Computed values

| crystal | space group | theory | result |
|---|---|---|---|
| ordered NbGe0.5Si0.5Sb | No. 115 | DFT (r2SCAN) | L* value 76; a* value 0.00; b* -5; CIE 1976 a,b chroma 5 |
| WFe4Ir | No. 216 | DFT (r2SCAN) | magnitude of the W spin magnetic moment with spin-orbit coupling 0.71 μ_B; magnitude of the Fe spin magnetic moment with spin-orbit coupling 2.50 μ_B; magnitude of the Ir spin magnetic moment with spin-orbit coupling 0.35 μ_B; spin contribution to the total magnetic moment with SOC 9.15 μB per formula unit |